Calculated properties

GGA-PBEsol predicts that TiMoN2 (#164) (in the unit cell of HfMoN2) has a density of states within about 0.2 eV of the Fermi level of 0.309 states/eV per atom.
GGA-PBEsol predicts that Cu5NiSn2 (#25) has a formation energy of -0.06 eV/atom.